DFT results

crystal  symmetry  theory  volumetric mass density [g cm⁻³]  energy above the convex hull of competing phases [meV/atom]  cohesion energy [eV atom⁻¹]
SnCuF₆  P1̄, No. 2  r2SCAN+rVV10  4.90  -45  4.03